A native In interstitial in InP (global-minimum configuration found for each charge state) was studied in HSE06 hybrid DFT, where its principal value of the isotropic elastic dipole tensor, P, for q = +1 and E_F = E_VBM (positive = expansive) equals 13.8 eV.

Within HSE06 hybrid DFT, a substitutional Rh impurity at the Mg site in MgO (global-minimum configuration found for each charge state) (remark: the supercell may bias an open shell's anisotropy; not checked against measurements) is found to have a principal value of the isotropic elastic dipole tensor, P, for q = -1 and E_F = E_VBM (positive = expansive) of 9.4 eV.

Within HSE06 hybrid DFT, a substitutional Au impurity at the Zn site in zinc-blende ZnS (global-minimum configuration found for each charge state) (remark: not checked against measurements) is found to have a principal value of the isotropic elastic dipole tensor, P, for q = -1 and E_F = E_VBM (positive = expansive) of 2.6 eV.

Within HSE06 hybrid DFT, a substitutional Rh impurity at the Ga site in GaAs (global-minimum configuration found for each charge state) is found to have a principal value of the isotropic elastic dipole tensor, P, for q = -1 and E_F = E_VBM (positive = expansive) of -0.4 eV.

Within r2SCAN meta-GGA, Tc at a substitutional site in Ge (global-minimum configuration found for each charge state) is found to have a principal value of the isotropic elastic dipole tensor, P, for q = -1 and E_F = E_VBM (positive = expansive) of -0.5 eV.

Within HSE06 hybrid DFT, Pd at a substitutional site in C [No. 227] (global-minimum configuration found for each charge state) is found to have a principal value of the isotropic elastic dipole tensor, P, for q = -1 and E_F = E_VBM (positive = expansive) of 39.0 eV.

Fe at a substitutional site in Nb was studied in RPBE (remark: the same calculation in PBEsol missed its lab check), where its triply degenerate eigenvalue of the elastic dipole tensor (> 0 for dilatation of the crystal) equals -8.0 eV.

Within HSE06 hybrid DFT, Y on Ca's site next to a vacancy of F in CaF2 [Fm-3m] (in its lowest form at each charge) (remark: the supercell may bias an open shell's anisotropy; not checked against measurements) is found to have a principal value of the isotropic elastic dipole tensor, P, for q = +1 and E_F = E_VBM (positive = expansive) of 0.0 eV.